First-principles data

HSE12s gives the (11$\bar{2}$0) facet of TiNb$_{3}$C$_{2}$P$_{2}$ [P3m1] (4.9 Å film) a workfunction of 4.24 eV.

PET-MAD-S 1.6 (machine-learned potential) gives Te replacing B (Te$_{B}$) in Ta$_{3}$B$_{2}$ [P4/mbm] (1 in 12) a ΔE$_{sub}$ of 4.67 eV.